Calculated properties

At the DFT (r2SCAN) level, a Si dangling bond (backed by three Si, a centre of the Pb family) with added F near the interface of Si2N2O on Si(001) (at a depth of 0.9 Å in the Si from interface 1) (remark: one site in one model; the site was built around H, so may be tight; a lower structure may be missing; not checked against measurements) shows a binding energy (positive = bound) relative to interstitial F located 8.0 Å into the Si, with the Fermi level at the Si valence band maximum of 2.48 eV, an energy gained on trapping F from an interstitial site 8.0 Å deep in the Si with EF at Si midgap of 2.86 eV and an energy gained on trapping F from an interstitial site 8.0 Å deep in the Si with EF at the bottom of the Si conduction band of 2.85 eV.

At the RPBE level, Ti diffusion along the Σ5 twist grain boundary on the (001) plane of fcc Rh (remark: the same calculation in r2SCAN missed its lab check; may depend on the cell's width) shows a segregation energy relative to the most stable site in bulk Rh (negative = favourable) of -0.14 eV.

According to DD-r²SCAN, Cd on Ga's site next to a vacancy of Ga in wurtzite GaN in P63mc (net spin 3 μB at charge -1 and 2 μB at charge -2) (remark: the spin is unsure; the pair isn't bound at some charges; from an extrapolated curve; such barriers missed their lab check, and real ones can be far lower) has a height of the crossing point above the initial-state minimum in the configuration coordinate diagram, electron capture at q = -1 of 0.54 eV and a classical barrier for hole capture at charge state -2 (configuration-coordinate diagram) of 1.42 eV.

According to rev-vdW-DF2, the reaction Al(C2H5)Cl* → AlCl* + C2H5* on Al-terminated D0₂₃-ZrAl3(110) (remark: this method missed its lab check; the top lies below the separated reactants or products) has an activation energy (Ea) relative to the adsorbed reactant state of 0.39 eV.

At the r²SCAN-D4/SMD//B3LYP-D4 level, Si–H bond breaking by F⁻ attack on SiH(GeH3)(OH)-H in water (cluster model for SiGe) (with 3 extra explicit water molecules and 1 M etchant, via an associative route) (remark: this method missed its lab check; the change with temperature is unreliable; rough, as its top isn't a saddle) shows a per-bond log10 TST rate (rate in s⁻¹) for 1 M etchant at T = 80 °C of 0.8.

At the HSE06 ΔSCF on r²SCAN+rVV10 geometries level, a surface O atom (bonded to 3 Al, and to Al of the adsorbate; 0.2 Å below the adsorbate-free surface's top heavy atom; one of 3 alike) beside intact adsorbed AlMeCl2 on clean α-Al2O3(0001) (surface concentration Γ = 0.73 nm⁻²) (remark: its lab check passed, but had no case like this) shows an O 1s BE (vs. E_vac of the adsorbate-free surface, one-point calibration to experiment) of 536.38 eV and a XPS chemical shift of O 1s from the substrate component of 1.15 eV.

According to LAK on r²SCAN geometries, an O atom (bonded to 1 In and 2 Ga; 2.62 Å from the defect) at interstitial H (charge +1; as a hydroxyl; nearest metals Ga at 2.4 Å, Ga at 2.5 Å, Ga at 2.5 Å, Ga at 2.6 Å and In at 3.2 Å) in amorphous In-Ga mixed oxide with a molar In-to-Ga ratio of 1:1 (remark: such values missed their lab check; a learned potential made the glass) has a ¹⁷O QCC (C_Q) of 4.42 MHz.

According to r²SCAN with HSE06 band edges, Er on Ga's site in Ga7AlAs8 in F-43m (an ordered alloy, on the 24g site with 4 As neighbours at a mean 2.46 Å, with the pure elements as reservoirs) (remark: the guest's 4f shell is frozen; not checked against measurements) has a formation energy with the Fermi level at midgap of -0.43 eV and an energetically most favorable charge state, Fermi level halfway between VBM and CBM of 0.00 e.